Calculated properties

DFT (PBEsol) run on InGaAl2N4 (P-42m), +1.6% uniaxial strain along [001], other dimensions held finished: electron effective mass m* = 0.20 m_0
LAK run on rhombohedral ordered Sn0.2Si0.8C (#160), +3% equibiaxial strain in (0001), other strain components zero finished: electron effective mass m* = 0.38 m_0
DFT (PBE) run on trigonal Cs4Cu6Te5 (#157), +2.4% equibiaxial strain in (11-20), other strain components zero finished: electron effective mass m* = 0.49 m_0
DFT (r2SCAN) run on monoclinic ordered Mg0.4Zn0.6O (#8), under biaxial strain of -1% in the (001) plane finished: electron effective mass m* = 0.28 m_0
DFT (PBEsol) run on rhombohedral NaInO2 (#166), [11-20] axis strained uniaxially by +2% finished: electron effective mass m* = 0.27 m_0
DFT (PBEsol) run on trigonal AuCu2I3 (#156), [11-20] axis strained uniaxially by -2.4% finished: electron effective mass m* = 0.10 m_0
DFT (PBEsol) run on InCl3, ultrathin sheet finished: electron effective mass m* = 0.75 m_0
rSCAN run on AlIn2GaAs4 (P-42m), +0.8% uniaxial strain along [001] finished: electron effective mass m* = 0.05 m_0
vdW-DF-C09 run on tetragonal Mg2SnSiN4 (#82) finished: electron effective mass m* = 0.26 m_0
DFT (r2SCAN) run on monoclinic AlNbO4 (#14), external pressure of 9 GPa finished: electron effective mass m* = 1.09 m_0
DFT (r2SCAN) run on cubic K3Sb finished: electron effective mass m* = 0.16 m_0
DFT (PBE) run on orthorhombic Pb2ZrTiO6 (#44), under +2.25% shear between [001] and [010] finished: electron effective mass m* = 0.98 m_0
PBE+D3(BJ) run on 3R-MoSSe, under biaxial strain of +2% in the (0001) plane (remark: doubtful) finished: electron effective mass m* = 0.70 m_0
DFT (PBEsol) run on orthorhombic CsRbGa2BrCl5 (#44) (remark: doubtful) finished: electron effective mass m* = 0.30 m_0
PBE+D3(BJ) run on tetragonal ordered In0.5Al0.5Sb (#115), [100] axis strained uniaxially by -0.5% finished: electron effective mass m* = 0.04 m_0
DFT (PBE) run on orthorhombic ZrGeO4 (#65) finished: electron effective mass m* = 0.35 m_0
DFT-LDA run on monoclinic ordered Ga0.5Al0.5As (#8), [100] axis strained uniaxially by +1.6% finished: electron effective mass m* = 0.06 m_0
DFT-LDA run on monoclinic ordered Ge1.5Si1.5N4 (#6), [010] axis strained uniaxially by -0.75% (remark: doubtful) finished: electron effective mass m* = 0.48 m_0
DFT (r2SCAN) run on tetragonal InGa2YN4 (#111) finished: electron effective mass m* = 0.19 m_0
DFT (PBE) run on rhombohedral InScO3 (#146) finished: electron effective mass m* = 0.42 m_0
WC run on hexagonal ordered Sr0.5Ca0.5O (#187) finished: electron effective mass m* = 0.76 m_0
rSCAN run on monoclinic ordered InP0.375As0.625 (#6) finished: electron effective mass m* = 0.03 m_0
DFT-LDA run on trigonal GeBi4Te7 (#164) finished: electron effective mass m* = 0.11 m_0 [expt.: electron mass = 0.27 m_e (298 K, conductivity mass, strongly degenerate n-type, plasma-edge reflectivity)]
DFT-LDA run on defect chalcopyrite CdAl2Te4, +3% equibiaxial strain in (001), other strain components zero finished: electron effective mass m* = 0.16 m_0